Computed values

## cubic MgNbRu2 (space group Fm-3m)
r2SCAN results
imaginary part of the interband dielectric function at 3 eV: 40
imaginary part of the interband dielectric function at 5 eV: 12

## orthorhombic LaRuZn2 (space group Pnma)
r2SCAN results
imaginary part of the interband dielectric function at 0.5 eV: 28
imaginary part of the interband dielectric function at 0.75 eV: 27
imaginary part of the interband dielectric function at 1 eV: 23
imaginary part of the interband dielectric function at 1.25 eV: 28
imaginary part of the interband dielectric function at 1.5 eV: 29
imaginary part of the interband dielectric function at 2 eV: 22

## rhombohedral ZnGa6Al12 (space group R-3)
r2SCAN results
imaginary part of the interband dielectric function at 3 eV: 8.6
imaginary part of the interband dielectric function at 5 eV: 1.7

## tetragonal Ti2RuIr (space group P4/mmm)
r2SCAN results
imaginary part of the interband dielectric function at 3 eV: 28
imaginary part of the interband dielectric function at 5 eV: 16

## tetragonal V2WMo (space group P4/mmm)
r2SCAN results
imaginary part of the interband dielectric function at 3 eV: 21
imaginary part of the interband dielectric function at 5 eV: 19

## rhombohedral Sr3Pt7Au2 (space group R-3m)
r2SCAN results
imaginary part of the interband dielectric function at 3 eV: 11
imaginary part of the interband dielectric function at 5 eV: 5.3

## tetragonal Ca2Pt4GaSi3 (space group P-4m2)
r2SCAN results
imaginary part of the interband dielectric function at 0.5 eV: 78
imaginary part of the interband dielectric function at 0.75 eV: 55
imaginary part of the interband dielectric function at 1 eV: 48
imaginary part of the interband dielectric function at 1.25 eV: 27
imaginary part of the interband dielectric function at 1.5 eV: 21
imaginary part of the interband dielectric function at 2 eV: 12

## CaZn6Ga6 (space group Immm)
r2SCAN results
imaginary part of the interband dielectric function at 0.5 eV: 174
imaginary part of the interband dielectric function at 0.75 eV: 135
imaginary part of the interband dielectric function at 1 eV: 106
imaginary part of the interband dielectric function at 1.25 eV: 69
imaginary part of the interband dielectric function at 1.5 eV: 48
imaginary part of the interband dielectric function at 2 eV: 30

## Ir2MoSi (space group P4/mmm)
r2SCAN results
imaginary part of the interband dielectric function at 0.5 eV: 41
imaginary part of the interband dielectric function at 0.75 eV: 25
imaginary part of the interband dielectric function at 1 eV: 50
imaginary part of the interband dielectric function at 1.25 eV: 29
imaginary part of the interband dielectric function at 1.5 eV: 25
imaginary part of the interband dielectric function at 2 eV: 23

## orthorhombic Cu3NiO6 (space group Cmmm)
r2SCAN+U results
imaginary part of the interband dielectric function at 3 eV: 8.4
imaginary part of the interband dielectric function at 5 eV: 2.6

## monoclinic Ti4Ta4Mo3 (space group C2/m)
r2SCAN results
imaginary part of the interband dielectric function at 3 eV: 20
imaginary part of the interband dielectric function at 5 eV: 15

## orthorhombic Mg3Ni6Si5 (space group Pmmn)
r2SCAN results
imaginary part of the interband dielectric function at 3 eV: 12
imaginary part of the interband dielectric function at 5 eV: 7.5

## hexagonal PdNb4Se8 (space group P63/mmc)
r2SCAN results
imaginary part of the interband dielectric function at 3 eV: 11
imaginary part of the interband dielectric function at 5 eV: 10

## AgCuS4 (space group P2/c)
r2SCAN results
imaginary part of the interband dielectric function at 3 eV: 3.6
imaginary part of the interband dielectric function at 5 eV: 4.8

## hexagonal Sc3PdIn3Ge2 (space group P-62m)
r2SCAN results
imaginary part of the interband dielectric function at 0.5 eV: 21
imaginary part of the interband dielectric function at 0.75 eV: 20
imaginary part of the interband dielectric function at 1 eV: 25
imaginary part of the interband dielectric function at 1.25 eV: 23
imaginary part of the interband dielectric function at 1.5 eV: 23
imaginary part of the interband dielectric function at 2 eV: 23

## Ni7Ga (space group Fm-3m)
r2SCAN results
imaginary part of the interband dielectric function at 3 eV: 11
imaginary part of the interband dielectric function at 5 eV: 6.7

## rhombohedral LaZrP2 (space group R-3m)
r2SCAN results
imaginary part of the interband dielectric function at 3 eV: 9.8
imaginary part of the interband dielectric function at 5 eV: 9.9

## tetragonal MgNi9Ge2 (space group P4/mmm)
r2SCAN results
imaginary part of the interband dielectric function at 3 eV: 9.5
imaginary part of the interband dielectric function at 5 eV: 8.8

## WRhPt2 (space group Pmmn)
r2SCAN results
imaginary part of the interband dielectric function at 0.5 eV: 62
imaginary part of the interband dielectric function at 0.75 eV: 58
imaginary part of the interband dielectric function at 1 eV: 47
imaginary part of the interband dielectric function at 1.25 eV: 38
imaginary part of the interband dielectric function at 1.5 eV: 31
imaginary part of the interband dielectric function at 2 eV: 45

## cubic SrYAl4 (space group F-43m)
r2SCAN results
imaginary part of the interband dielectric function at 3 eV: 14
imaginary part of the interband dielectric function at 5 eV: 5.8

## orthorhombic Y6IrZn5 (space group Cmmm)
r2SCAN results
imaginary part of the interband dielectric function at 3 eV: 13
imaginary part of the interband dielectric function at 5 eV: 6.9

## cubic CaAgZnAl (space group F-43m)
r2SCAN results
imaginary part of the interband dielectric function at 0.5 eV: 20
imaginary part of the interband dielectric function at 0.75 eV: 13
imaginary part of the interband dielectric function at 1 eV: 19
imaginary part of the interband dielectric function at 1.25 eV: 41
imaginary part of the interband dielectric function at 1.5 eV: 43
imaginary part of the interband dielectric function at 2 eV: 16

## hexagonal DyCuSn (space group P63/mmc)
r2SCAN results
imaginary part of the interband dielectric function at 0.5 eV: 11
imaginary part of the interband dielectric function at 0.75 eV: 25
imaginary part of the interband dielectric function at 1 eV: 49
imaginary part of the interband dielectric function at 1.25 eV: 26
imaginary part of the interband dielectric function at 1.5 eV: 23
imaginary part of the interband dielectric function at 2 eV: 14

## orthorhombic BaIrBi2 (space group Cmcm)
r2SCAN+rVV10 results
imaginary part of the interband dielectric function at 0.5 eV: 38
imaginary part of the interband dielectric function at 0.75 eV: 28
imaginary part of the interband dielectric function at 1 eV: 25
imaginary part of the interband dielectric function at 1.25 eV: 22
imaginary part of the interband dielectric function at 1.5 eV: 19
imaginary part of the interband dielectric function at 2 eV: 15

## orthorhombic Sr2Zn2Al (space group Immm)
r2SCAN results
imaginary part of the interband dielectric function at 0.5 eV: 19
imaginary part of the interband dielectric function at 0.75 eV: 28
imaginary part of the interband dielectric function at 1 eV: 38
imaginary part of the interband dielectric function at 1.25 eV: 25
imaginary part of the interband dielectric function at 1.5 eV: 24
imaginary part of the interband dielectric function at 2 eV: 15

## Pd3In7 (space group Im-3m)
r2SCAN results
imaginary part of the interband dielectric function at 3 eV: 11
imaginary part of the interband dielectric function at 5 eV: 5.1

## orthorhombic Ca3Ni2Ga3 (space group Cmcm)
r2SCAN results
imaginary part of the interband dielectric function at 0.5 eV: 99
imaginary part of the interband dielectric function at 0.75 eV: 56
imaginary part of the interband dielectric function at 1 eV: 34
imaginary part of the interband dielectric function at 1.25 eV: 23
imaginary part of the interband dielectric function at 1.5 eV: 16
imaginary part of the interband dielectric function at 2 eV: 14

## FeCo5 (space group Cmmm)
r2SCAN results
imaginary part of the interband dielectric function at 0.5 eV: 56
imaginary part of the interband dielectric function at 0.75 eV: 36
imaginary part of the interband dielectric function at 1 eV: 25
imaginary part of the interband dielectric function at 1.25 eV: 23
imaginary part of the interband dielectric function at 1.5 eV: 23
imaginary part of the interband dielectric function at 2 eV: 23

## orthorhombic CaPtSi2 (space group Cmcm)
r2SCAN results
imaginary part of the interband dielectric function at 0.5 eV: 43
imaginary part of the interband dielectric function at 0.75 eV: 23
imaginary part of the interband dielectric function at 1 eV: 20
imaginary part of the interband dielectric function at 1.25 eV: 17
imaginary part of the interband dielectric function at 1.5 eV: 12
imaginary part of the interband dielectric function at 2 eV: 7.8

## LaAuGa2 (space group Cmcm)
r2SCAN results
imaginary part of the interband dielectric function at 3 eV: 15
imaginary part of the interband dielectric function at 5 eV: 7.2

## orthorhombic HfTaMn (space group Imma)
r2SCAN results
imaginary part of the interband dielectric function at 3 eV: 17
imaginary part of the interband dielectric function at 5 eV: 9.8

## monoclinic LaTh4Se5 (space group C2/m)
r2SCAN+rVV10 results
imaginary part of the interband dielectric function at 0.5 eV: 23
imaginary part of the interband dielectric function at 0.75 eV: 52
imaginary part of the interband dielectric function at 1 eV: 31
imaginary part of the interband dielectric function at 1.25 eV: 15
imaginary part of the interband dielectric function at 1.5 eV: 9.0
imaginary part of the interband dielectric function at 2 eV: 4.2